| formula | case | functional | remark | Te 3d BE shift vs. pristine crystal [eV] |
|---|---|---|---|---|
| cubic CdTe | vacancy-vacancy pair (VCd–VCd), charge -2, atom: Te with 1 Te at 2.81 Å and 2 Cd at 2.89 Å, 2.1 Å from the defect | HSE06 ΔSCF on r²SCAN geometries | such values missed their lab check, which had only other elements | 0.08 |